* GeSi13 in Cm, -0.8% strain applied along the [010] axis: r²SCAN average volume per atom 20.2 Å^3/atom
* chalcopyrite CdSiAs2 in I-42d, -2% uniaxial strain along [001]: GGA-PBEsol average volume per atom 23.6 Å^3/atom